Simulation summary

compound	symmetry	functional	electron effective mass [m_e]
Ac$_2$INTe	C2/m	GGA-PBEsol	0.31
ordered SnS$_{0.6}$Te$_{0.4}$	C2/m	AK13	0.19